| formula | symmetry | method | cell volume per atom [A^3/atom] |
|---|---|---|---|
| Ni2AuZn | I4/mmm | r2SCAN-L | 13.2 |
| Nb3V | Cmcm | DFT-r2SCAN | 16.9 |